Calculated properties

| formula | symmetry | case | functional | work function [eV] | expt. |
|---|---|---|---|---|---|
| B2 ZrRu | Pm-3m | (110) surface | GGA-PBE | 4.14 | - |
| La2IrAg | Fm-3m | (211) slab | GGA-PBE | 2.97 | - |
| LiBaNiGe | P21/m | (100) slab, no spin | GGA-PBE | 2.61 | - |
| Ba3Mo4Ru2P6 | I4/mmm | (001) slab | GGA-PBE | 1.29 | - |
| YMgSi | I4/mmm | (112) slab | r²SCAN | 3.91 | - |
| HfZr2 | C2/m | (20-1) slab | r²SCAN | 4.28 | - |
| Ba2PtAg | Pmn21 | (010) slab | r²SCAN | 1.93 | - |
| Mg2Au | Pnma | (102) surface | r²SCAN | 3.54 | - |
| Ho5Ir3 | P63/mcm | (0001) slab, another cut | r²SCAN | 2.96 | - |
| Pt5GaP | P4/mmm | (112) slab | r²SCAN | 5.32 | - |
| CaLa2PtGe2 | Cmcm | (010) surface | r²SCAN | 2.38 | - |
| Th2Ga | I4/mcm | (101) surface | GGA-PBE | 3.16 | - |
| CsCl-type RuSi | Pm-3m | (211) surface | r²SCAN | 4.83 | - |
| CrB-type ThIr | - | (010) slab | GGA-PBE | 3.86 | - |
| rocksalt uranium nitride | - | (100) slab | GGA-PBE | 2.49 | UN (Fm-3m): work function = 3.1 eV (thermionic emission) |
| La3YSb2 | P-4m2 | (001) slab | r2SCAN+rVV10 | 2.36 | - |
| CaNiSi2 | Cmcm | (131) surface, no spin | r²SCAN | 3.86 | - |
| LuPt2In | Fm-3m | (111) slab | r²SCAN | 4.45 | - |
| AcNiGe2 | Pmmn | (103) surface, no spin | r²SCAN | 3.87 | - |
| Ba3Al2Si2 | Immm | (001) slab | GGA-PBE | 1.78 | - |
| Hf2Te | C2/m | (001) slab | r2SCAN+rVV10 | 3.48 | - |
| Nb5Ga4 | P63/mcm | (11-22) slab | r²SCAN | 4.37 | - |
| L10 PdHg | - | (110) slab | GGA-PBE | 4.41 | - |
| YPd2Si | Pnma | (211) surface | r²SCAN | 3.97 | - |